Simulation summary

LiMoOsAl in F-43m, neutral Mo-on-Os antisite, 32-atom cell, from the pure elements by HSE (remark: doubtful: it includes the strain energy of another functional's geometry) => E$_{form}$ 2.2 eV
AlMo$_3$V$_3$ (001) in No. 2, 11.4 Å film by GGA-PBEsol => E$_{vac}$ − E$_F$ 4.4 eV
Bi$_2$ZnF$_{12}$, ultrathin sheet by HLE16 => CBM depth below vacuum 10.1 eV
CdMgS$_2$ (010) in No. 59, 13.2 Å film by HSE => CBM depth below vacuum 3.6 eV
CoSc$_2$As in No. 38, P$_{\mathrm{As}}$ defect, 1 in 6 by r²SCAN => substitutional energy -0.4 eV
CoHfSi$_3$ in No. 65 by PET-OMat-S (machine-learned potential) => modulus of rigidity (Hill average) 87.23 GPa, isotropic Young's modulus in the Voigt–Reuss–Hill (VRH) scheme 219.5 GPa, Poisson's ratio ν$_H$ in the Hill approximation 0.258, longitudinal sound velocity v$_l$ (polycrystalline) 6.096 km s⁻¹, transverse wave speed c$_T$ in a polycrystalline solid 3.481 km s⁻¹, Debye temperature Θ$_D$ from the average sound velocity 468.6 K
Al$_4$Sc$_2$As$_5$Se in No. 5 by GGA-PBEsol => mean density of states in a window of roughly ±0.4 eV centred on E$_F$ 0.208 states/eV per atom, modulus of rigidity (Hill average) 43.40 GPa, isotropic Young's modulus in the Voigt–Reuss–Hill (VRH) scheme 111.5 GPa, E$_{mix}$ (ref. Sc$_6$As$_5$Se and Al$_6$As$_5$Se, both C2/m) 82.06 meV per atom, Poisson's ratio ν$_H$ in the Hill approximation 0.284, longitudinal sound velocity v$_l$ (polycrystalline) 5.505 km s⁻¹
TaNbIn in I4mm by GGA-PBEsol => mean density of states in a window of roughly ±0.4 eV centred on E$_F$ 0.816 states/eV per atom